Within RPBE//r²SCAN+rVV10, the etch step (*O)3Si(CH3) + HF(g) + H2O(g) → (*O)3SiF + CH4(g) + H2O(g) (HF replacing CH3, with H2O as the proton's relay) on amorphous SiO2 slab with 4.1 Si-bound CH3 groups per nm² of surface (surface Si with pre-reaction bonds to O of 1.61, 1.64 and 1.66 Å and to C of 1.84 Å, of which the 1.84 Å one breaks, lateral cell area 1.45 nm²) (remark: r2SCAN+rVV10 missed its lab check on barriers; a lower path may exist; may include the release of crowding strain; one patch of a glass that a learned potential made; one site of one small amorphous model) is found to have a barrier height ΔE‡ above the adsorbed pre-reaction complex of 2.17 eV, an ETS (relative to separated reactants) of 2.19 eV and an activation energy of the reverse reaction starting from the adsorbed products of 3.80 eV.
Within r²SCAN ΔSCF on r²SCAN+rVV10 geometries, a C atom (in C8H25HfN4; bonded to 3 H and N; C-N 1.47 Å; one of 2 alike) of reacted Hf(NMe2)4 (turned into C8H25HfN4 (with H from the slab, on Hf and O)) on (001)-oriented monoclinic HfO2 after surface hydroxylation (7.6 × 10¹⁴ OH/cm² in bridging sites) (surface coverage 0.95 nm⁻²) (remark: its lab check passed, but had no case like this; other products may be lower) is found to have a C 1s core ionization energy (relative to the vacuum level of the surface with no adsorbate, calibrated using one experimental peak) of 290.01 eV.
Cu_i in α-Al2O3 (charge +2, spin 1/2, about Ci symmetry, nucleus: Al with 6 O at 1.82 to 2.08 Å, 2.84 Å from the atom with the most spin, mean of 2 alike) was studied in DD-PBE0 on HSE06 geometries (remark: the isotropic part lacks core polarization), where its isotropic ²⁷Al HFCC equals -1.82 MHz and its ²⁷Al anisotropic hyperfine constant b (A∥ = a + 2b) equals 0.72 MHz.
Within transition-state theory with Eckart tunneling on r²SCAN-D4//ωB97X-D3(BJ), the gas-phase reaction MoOCl4 + Si(OH)(OSiH3)3 → MoO(OH)Cl3 + SiCl(OSiH3)3 (second reactant: a molecular model of a lone silanol; surface modeled: silica) (remark: not checked against measurements) is found to have a decadic logarithm of the reaction rate constant in cm³ per molecule per second at 100 °C in the high-pressure limit of -25.9, a decadic logarithm of the reaction rate constant in cm³ per molecule per second at 200 °C in the high-pressure limit of -24.1, a decadic logarithm of the reaction rate constant in cm³ per molecule per second at 300 °C in the high-pressure limit of -22.9 and a decadic logarithm of the reaction rate constant in cm³ per molecule per second at 400 °C in the high-pressure limit of -22.0.
Within DFT (r2SCAN), antipolar orthorhombic (Pbca) HfO2 with W on 12.5% of the cation sites and compensating vacancies on 6.25% of the cation sites (stress-free, one quasi-random Hf26W4O64 cell) (remark: not checked against measurements) is found to have a calculated band-gap energy (counting any defect levels) of 2.8 eV.
An O atom (bonded to 1 In, 1 Ga and 1 Zn; 3.55 Å from the defect) at interstitial H (charge +1; as a hydroxyl; nearest metals Zn at 2.4 Å, Zn at 2.4 Å, In at 2.7 Å, In at 3.4 Å and Ga at 3.5 Å) in a-InGaZnO (In:Ga:Zn = 2:2:1) was studied in HSE06 on r²SCAN geometries (remark: such values missed their lab check; a learned potential made the glass), where its C_Q(¹⁷O) equals 3.77 MHz.
the dissociative (e,2e) ionization of gas-phase Al(SiH3) to SiH3⁺ and neutral Al was studied in PBE0-D3(BJ)//ωB97X-D3(BJ) (remark: not checked against measurements), where its thermodynamic threshold energy at 0 K equals 10.58 eV.
Within PBEsol on HSE06 geometries, a Si dangling bond (backed by three Si) (charge -1; 0.4 Å into the Si from the Si/SiO2 interface at the channel's lower face; nearest its centre are Si at 0.0 Å, Si at 2.3 Å and Si at 2.4 Å) in a stack of HfO2/SiO2/Si(001) stack with Al doping in the dielectric (remark: atoms' shifts narrowly missed their lab check; one small model of the interface) is found to have a defect-induced Si 2p BE shift without final-state effects (one atom 3.9 Å from the defect center, higher signed value of the 2 site types there) of -0.21 eV, an initial-state O 1s binding energy shift due to the defect, for a single atom 3.9 Å from the defect centre of -0.23 eV and an initial-state Si 2p binding energy shift due to the defect, for a single atom 4.0 Å from the defect centre of -0.33 eV.
A surface Cu atom (bonded to 9 Cu, and to N of the adsorbate; level with the adsorbate-free surface's top heavy atom; one of 3 alike) beside reacted NF3 (split into FN (on Cu) and 2 × F (on Cu)) on clean (111) surface of copper (surface coverage 1.14 nm⁻²) was studied in RPBE ΔSCF on r²SCAN+rVV10 geometries (remark: its lab check passed, but had no case like this; other products may be lower), where its Cu 2p3/2 core-level binding energy relative to EF (calibrated against one experimental peak) equals 932.72 eV and its Cu 2p3/2 core-level shift with respect to the substrate line equals -0.09 eV.
An O atom (bonded to 2 In and 2 Zn; to 2 In and 1 Zn without the defect; 1.76 Å from the defect) at interstitial H (charge -1; as a hydroxyl; nearest metals Zn at 2.4 Å, In at 2.4 Å, In at 2.8 Å, Zn at 3.0 Å and In at 3.0 Å) in amorphous ternary oxide containing indium and zinc in a mole ratio of 1 to 2 was studied in DFT (r2SCAN) (remark: such values missed their lab check; a learned potential made the glass; it may ionize in a larger cell; metals trap two of the electrons, and in HSE06 such forms are almost never as stable as charge +1; the sign means little, as η is near 1), where its C_Q(¹⁷O) equals 3.64 MHz and its asymmetry parameter η of the electric field gradient tensor equals 0.90.
Within rev-vdW-DF2, the band of the umbrella of SiH3 bonded to Ge (one mode per cell) at the reacting site before the step SiH3* → SiH* + H2(g) (at two bonded surface atoms (Ge-SiH3 and Ge-H)) on otherwise H-terminated Si(110) (A_cell = 1.3 nm²) is found to have a harm. freq. of 834 cm^-1.
Within rev-vdW-DF2, cyclo[CH2CH2CH2CH2CH] adsorbate on the Si-terminated IrSi(011) facet (axes b < a < c) (remark: this method missed its lab check) is found to have a formation energy with CH4(g) and H2(g) as reference states of 2.87 eV.
Within r²SCAN-D4//ωB97X-D3(BJ), the gas-phase dissociative electron attachment e⁻ + GaMe2(OMe) → GaMe2 + OCH3⁻ (remark: not checked against measurements) is found to have a thermodynamic threshold energy at 0 K of 2.46 eV.
One He atom in HfSiO4 in non-crystalline form (min.-energy site, 1 cell, d(center–nearest atom) = 2.7 Å in pristine glass, min. contact d(He···O) = 2.72 Å) was studied in rev-vdW-DF2 on r²SCAN+rVV10 geometries (remark: not checked against measurements; a learned potential made the glass), where its solution energy (relative to the free gas, negative if bound) equals -0.03 eV.
Ti on Si's site next to a vacancy of C in 4H-SiC in P63mc (4H polytype, charge -1, spin 1/2, on the hexagonal site of C and the quasi-cubic site of Si, about Cs symmetry, nucleus: Si with 4 C at 1.85 to 1.89 Å, 3.12 Å from the atom with the most spin, mean of 2 alike) was studied in DD-PBE0 on HSE06 geometries, where its Voronoi atomic spin population ρ equals 0.009 electrons.
An In atom (bonded to 6 O at 2.09 to 2.36 Å) in amorphous In2O3 (defect-free, quenched sample 1) was studied in DFT (r2SCAN) (remark: such values missed their lab check, which had only other elements; a learned potential made the glass; the sign means little, as η is near 1), where its nuclear quadrupole interaction constant C_Q(¹¹⁵In) equals -159 MHz and its asymmetry parameter η of the electric field gradient tensor equals 0.94.
an asymmetric grain boundary in FeB-type TiSi with boundary planes (0 0 -1) and (0 2 -3) and a misorientation angle of 42° was studied in DFT (r2SCAN), where its area-normalised excess volume equals 0.07 angstrom, its shortest Si-Si contact equals 2.30 angstrom, its shortest silicon-titanium distance equals 2.40 angstrom and its shortest Ti-Ti contact equals 2.72 angstrom.
An O atom (neighbours Ga at 1.81 Å (which has 5 O), Ga at 1.89 Å (3 O), Ga at 2.09 Å (5 O); 3.28 Å from the defect) at an O vacancy holding one H (charge 0; as H on metal; the missing O was bonded to 3 Ga; nearest metals Ga at 1.9 Å, Ga at 1.9 Å, Ga at 2.0 Å, Ga at 3.1 Å and Ga at 3.6 Å) in amorphous ternary oxide containing indium and gallium in a mole ratio of 1 to 5 was studied in DFT (r2SCAN) (remark: not checked against measurements; a learned potential made the glass; this form is never the stable one in HSE06), where its isotropic ¹⁷O hyperfine constant a_iso equals -29.9 MHz, its principal ¹⁷O hyperfine coupling constant of smallest magnitude equals -20.0 MHz, its intermediate-magnitude ¹⁷O A-tensor principal component equals -20.4 MHz and its largest-magnitude ¹⁷O A-tensor principal component equals -49.4 MHz.
Within RPBE-D3//r²SCAN+rVV10, XeF2 on an unpassivated Si0.5Ge0.5(100) film surface, buckled dimers, primitive (2×2) reconstruction (coverage 0.82 per nm², reacted: split into Xe (unbound) and 2 × F (on Si), 2 Xe-F bonds opened) (remark: the same calculation in r2SCAN+rVV10 missed its lab check; one random arrangement of the alloy) is found to have an adsorption energy with surface reaction, referenced to the gas-phase molecule (exothermic negative) of -7.22 eV.
Within LAK on r²SCAN geometries, an O atom (bonded to 1 In and 2 Ga; 3.94 Å from the defect) at interstitial H (charge -1; as a hydroxyl; nearest metals Ga at 2.4 Å, Ga at 2.4 Å, In at 2.6 Å, In at 2.6 Å and Ga at 3.0 Å) in amorphous In-Ga-Zn oxide (In:Ga:Zn = 1:3:2) (remark: such values missed their lab check; a learned potential made the glass; it may ionize in a larger cell; metals trap two of the electrons, and in HSE06 such forms are almost never as stable as charge +1) is found to have a C_Q(¹⁷O) of 5.49 MHz.
Within PBEsol on r²SCAN+rVV10 geometries, TiO2 in the rutile structure with Al on 2 of the Ti sites and 1 O site left vacant in 8 formula units (coherent (110) epitaxy on MoO2, most stable of the configurations tested, P1, ideal rutile setting with a ≤ b) (remark: not checked against measurements) is found to have an avg. Al Born effective charge (BEC, aa component) of 3.24 e, a mean aluminum dynamical effective charge along the b axis of 3.12 e, a site-averaged BEC of Al along c of 3.49 e, an avg. Ti Born effective charge (BEC, aa component) of 4.90 e, a mean titanium dynamical effective charge along the b axis of 4.86 e and a site-averaged BEC of Ti along c of 6.51 e.
Within ωB97M-V//PBE0-D3(BJ), the gas-phase reaction GeH2(C2H4) → GeH2 + C2H4 (remark: not checked against measurements) is found to have a BDE at 298 K of 66.7 kJ mol⁻¹, a ΔG (298 K, 1 bar) of 24 kJ mol⁻¹, a ΔG (500 K, 1 bar) of -4 kJ mol⁻¹ and a ΔG (700 K, 1 bar) of -32 kJ mol⁻¹.
Within r²SCAN + T-matrix and Boltzmann transport, Y_In in ZnInGaO4 in R3m (ordered model, charge q = 0, n_def = 1×10²⁰ cm⁻³) (remark: this method missed its lab check; the real, disordered material conducts heat much less well) is found to have a mean defect scattering rate of 0.5 THz phonons of 0.0024 ns⁻¹, a mean defect scattering rate of 1 THz phonons of 0.037 ns⁻¹, a mean defect scattering rate of 1.5 THz phonons of 0.18 ns⁻¹, a mean defect scattering rate of 2 THz phonons of 0.56 ns⁻¹, a mean defect scattering rate of 3 THz phonons of 13 ns⁻¹ and a mean defect scattering rate of 4 THz phonons of 5.8 ns⁻¹.
a N2 molecule at an interstitial site in amorphous InGaZnO with an In:Ga:Zn ratio of 5:1:3 (site next to a void, relaxing at q = 0 to an N2 molecule with no N–metal bonds, Fermi level at the CBM, referenced to gas-phase N2) was studied in HISS (remark: a learned potential made the glass; not checked against measurements; without dispersion; one site in one model), where its charged-state formation energy (q = 0) equals 0.76 eV.